r2SCAN predicts that the (10-10) face of aluminum niobium carbide AlNbC2 [R-3m, #166] (thickness t = 9.0 Å) has a surface energy of 3.14 J/m2.